Compound & Symmetry & System & Method & Remark & Vertical photoionization energy (hole release from charge 0) [eV] \\
\hline
HfZrO$_4$ & Pc & hafnium vacancy, spin-polarized, total moment 0 μB at charge state 0 and 1 μB at charge state -1 & HISS & the same atoms are lower as another defect; a lower electronic state was found; the host also self-traps holes; such values missed their lab check & 6.47 \\